Computed values

At the r²SCAN level, Sn4WO11 in P-1 shows a B<sub>0</sub> of 167 GPa.
According to r²SCAN, Zr<sub>2</sub>MgB<sub>4</sub>C in R-3m has a computed bandgap of 0.00 eV.
At the HSE06 level, Al<sub>6</sub>Sr<sub>6</sub>LiSbO<sub>18</sub> in R-3 (carriers: electrons) shows a smallest HSE06 direct gap between the first and second conduction bands near the band edge of 2.06 eV and a min[E<sub>CB2</sub>(k) − E<sub>CB1</sub>(k)] for k near the CBM (HSE06, up to 5 eV) of 2.06 eV.
At the HSE06 level, CdBiTeI<sub>3</sub> in P3m1 shows a computed E<sub>g</sub>^dir of 2.30 eV.
According to r2SCAN+rVV10, CuLaPO in P4/nmm has a reflectance difference between polarizations at 1064 nm of 60 points.
According to r²SCAN, MnSi<sub>4</sub>P<sub>5</sub> in P1 has a net magnetization of 0.00 μB/atom.
At the r²SCAN level, the (001) surface of Hf5ZrN4 in C2/m shows a surface energy γ of 2.36 J/m2.
At the r²SCAN level, Au<sub>2</sub>Zn<sub>2</sub>CuAgSi<sub>2</sub>Te<sub>8</sub> in P2 shows a shear modulus of 22 GPa and an E of 57 GPa.
According to r²SCAN, Sn<sub>3</sub>GeAs<sub>4</sub> in Pm-3m has an E<sub>form</sub> of 0.02 eV atom⁻¹.
According to HSE06, Re<sub>2</sub>CrCaNa<sub>2</sub>B<sub>9</sub>P<sub>15</sub> in Cm has a density of 4.36 g/cm3 and a ΔE vs. competing phases of 96 meV/atom.
At the r2SCAN+rVV10, without spin-orbit coupling, over all directions level, orthorhombic antimony(III) selenide in Pnma shows an average electron effective mass of 0.40 mₑ. As measured, it has an electron mass of 2.2 m_e.
According to derived from Eliashberg theory (on r2SCAN's linear response, with PBEsol's spin-orbit correction), MoV<sub>3</sub>NbHf in R3m (spin-orbit: if heavy) has a thermodynamic critical field μ₀H_c(T = 0 K) of 132 mT.